Crystal & Space group & System & Functional & Remark & Result \\
\hline
monoclinic CoPt$_{2}$NiSi$_{4}$ & Pm & - & r²SCAN & - & density of states N(E) averaged over approximately E$_{F}$ ± 0.2 eV 0.284 states/eV per atom \\
HfSi5N8 & I-4 & - & GFN1-xTB (tight binding) & - & m$_{e}$* 4.35 mₑ \\
orthorhombic V$_{3}$WSi$_{8}$ & Immm & - & PBE & - & V/N 13 Å³/atom \\
Ga3NAs2 & P3m1 & - & PET-OMat-S (machine-learned potential) & - & E$_{f}$ -0.1 eV/atom \\
trigonal Ge$_{2}$SbAlTe$_{5}$ & P3m1 & (0001) in-plane biaxial strain of -2% & rev-vdW-DF2 & - & unit-cell edge length a 4.100 Å; unit-cell parameter c 17.19 Å; theoretical density 6.186 g/cm^3; average nearest-neighbor distance 2.889 Å; minimum first-shell distance around Te 2.760 Å; longest Te–neighbour distance in the first coordination sphere 3.216 Å \\
tetragonal KNa$_{2}$SbCl$_{6}$ & P4/m & - & PBE+D3(BJ) & - & calculated E$_{g}$^dir 1.135 eV \\
orthorhombic InBPAs & Pmm2 & - & PBEsol & - & E$_{f}$ 0.1 eV/atom \\
β-CrPO4 & Cmcm & -1.5% biaxial strain in the (001) plane & PBEsol & not the ground state & net magnetization 0.5 μB per atom \\